Simulation summary

HSE06 predicts that ordered Sr0.5Ca0.5P2 (C2, monoclinic) (at 3 GPa) has a computed E_gap of 0.0 eV.

HSE06 predicts that Gd2S3-type Y2O3 (at 5 GPa) has a computed E_gap of 4.3 eV. In the lab, Y2O3 (Ia-3) at ambient pressure shows a band gap of 5.6 eV (approximate).

DSH gives SnC2N2Se2 (P-1, triclinic) a computed E_gap of 3.4 eV.

TASK gives 3R-WS2 (+4.5% [1-100]/[11-20] shear strain) a computed E_gap of 1.5 eV. When unstrained WS2 (3R, R3m) is measured, the optical gap is 2.07 eV.

HSE06 predicts that LaCrCl2F4 (I4/mmm) (spins ferromagnetic) has a computed E_gap of 4.1 eV.

HSE06 predicts that Pt12AlSi3 (P4/mmm, tetragonal) has a computed E_gap of 0.0 eV.

WC gives YCo3 (R-3m) a computed E_gap of 0.0 eV.

r²SCAN predicts that Pd5Li (Cmmm, orthorhombic) has a computed E_gap of 0.0 eV.

PBEsol predicts that SrAl2TiO6 (R32, rhombohedral) (at the lattice parameters of SrAl2ZrO6) has a computed E_gap of 1.9 eV.

HISS predicts that BaAg2 (Imma) (on the lattice of BaZn2) has a computed E_gap of 0.0 eV.

HSE12 gives Ni3Sn-type Mn3Sn a computed E_gap of 0.0 eV. When it is measured, the band gap is 0 eV (a metal, no gap).

TM gives TaAgGa2 (P4/mmm, tetragonal) (at the lattice parameters of TaCuGa2) a computed E_gap of 0.0 eV.

DD-r2SCANH predicts that KNaBeGeCl6 (R3) (-1% biaxial strain in the (0001) plane) has a computed E_gap of 7.1 eV.

LAK gives Sc2SbSe (R-3m, rhombohedral) (at the lattice parameters of Sc2SbTe) a computed E_gap of 0.0 eV.

rSCAN gives ordered GeSe0.75Te0.25 (Pm, monoclinic) a computed E_gap of 0.8 eV.

HSE06 gives FeTl3 (P42/mnm, tetragonal) a computed E_gap of 0.0 eV.

evGW0@r2SCAN gives CuIn4AlTe8 (P-42m) a computed E_gap of 0.9 eV.

r²SCAN gives RbKCu2H4 (F-43m, cubic) a computed E_gap of 2.5 eV.

TASK gives Fe4Ti3Si (Im-3m, cubic) a computed E_gap of 0.0 eV.

HSE06 predicts that NiCo6In (P4/mmm, tetragonal) has a computed E_gap of 0.0 eV.

LDA predicts that CsZnCdBO3Cl2 (R3, rhombohedral) (at 1.5 GPa) has a computed E_gap of 3.0 eV.

rev-vdW-DF2 gives TiBr2I2 (Cmmm, orthorhombic) a computed E_gap of 0.2 eV.

mBEEF gives GaBi (P2/m, monoclinic) a computed E_gap of 0.0 eV.

rSCAN predicts that CrB-type ScSi has a computed E_gap of 0.0 eV. Measurements on it find a band gap of 0 eV (metallic, no gap).